{"compound": "TaGe2", "system": "(0001) film, about 9 Å thick, with Si for the outermost Ge", "method": "PBE", "E_vac − EF [eV]": 4.5}
{"compound": "L12 PtFe3(111) slab", "system": "d_slab = 8.6 Å", "method": "PBE", "E_vac − EF [eV]": 4.8}